First-principles data

Compound	System	Theory	Remark	Shear domain wall energy γDW from the Frenkel-Kontorova model [eV/nm]	Line energy of a tensile domain wall in the Frenkel-Kontorova model [eV/nm]	Tensile domain wall thickness in the FK model [nm]
pair of identically oriented GaS monolayers undergoing interlayer slip from AbbA BccB to AbbA CaaC stacking	at 1 GPa vertical pressure, sites listed from the bottom up, capitals for anions	LDA	not checked against measurements	0.919	1.491	5.48
pair of identically oriented GaSe monolayers undergoing interlayer slip from AbbA BccB to AbbA CaaC stacking	εxx = εyy = +4%, atomic planes listed from the bottom, A/B/C for anions and a/b/c for cations	r2SCAN+rVV10	not checked against measurements	0.692	1.079	6.00